Simulation summary

Compound  Symmetry  Case  Theory  Remark  Largest local d moment surviving at long times in the paramagnet [μB]  max. instantaneous d moment [μB]
D03 Fe3Ge  -  -  PBEsol+DMFT  -  2.406  2.647
GeRhTe3  R-3, no. 148  atomically thin sheet, 1-layer slab  PBEsol+DMFT  -  0.008  1.128
intermetallic Zr2FePt9  P4/mmm, no. 123  substitutional Hf impurity at the Zr site (HfZr), on 1 of 4 sublattice sites  PBEsol+DMFT  not the ground state  3.061  3.165
RbCrSe2  R3m  -  PBEsol+DMFT  -  3.275  3.465